Calculated properties

[non-spin-polarized r2SCAN+rVV10//rev-vdW-DF2 in VASP] reaction MoCp(CO)* → Mo(Cp)* + CO* on Mo(111) (remark: the same calculation in rev-vdW-DF2 missed its lab check; these minima needn't be the lowest): intrinsic forward barrier from the minimum immediately before the transition state = 0.044 eV, reverse activation energy relative to the adjacent product-side local minimum = 0.731 eV
[PBE0-D3(BJ) on r2SCAN+rVV10 geometries] amorphous SiO₂ (densified), one N2 molecule, bottleneck of one cell, ring = 8 Si + 8 O, d(bottleneck center–nearest atom) = 1.95 Å in the unperturbed host, guest–host d_min = 2.39 Å for N···O (remark: not checked against measurements; the glass is a bond-switching model): overall permeation barrier along the optimal minimum-energy path (MEP) through the glass, referenced to the isolated gas species = 1.33 eV, activation energy for diffusion, from the most stable site to the top of the easiest path through the glass = 1.57 eV
[PBEsol (partly with r2SCAN force constants) + T-matrix and Boltzmann transport] AlSb [F-43m], H interstitial defect, charge state -1, free-carrier scattering neglected (remark: the same calculation in r2SCAN missed its lab check on dopants that give free carriers; the defect's scattering is probably a little low): n_defect for a 10% reduction in κ_L at room temperature = 1e+19 cm⁻³, n_defect for a 50% reduction in κ_L at room temperature = 1.5e+20 cm⁻³
[transition-state theory on rev-vdW-DF2//r2SCAN+rVV10] Si₀.₅Ge₀.₅(100)(2×1) at 1 ML Cl coverage (one Cl on each dimer atom), reaction SiH3Me → SiH2Me* + H* (SiH3Me = methylsilane), supercell area 1.22 nm², p_gas = 10 Pa (remark: this method missed its lab check on sticking probabilities; one random arrangement of the alloy; the product can fall back, so it assumes a further step that takes 1 s; with estimated vibrations): log10(net TOF / s⁻¹) at 150 °C, without competing reactions = -18.2, log10(net TOF / s⁻¹) at 250 °C, without competing reactions = -17.0, log10(net TOF / s⁻¹) at 350 °C, without competing reactions = -16.3, log10(net TOF / s⁻¹) at 450 °C, without competing reactions = -15.7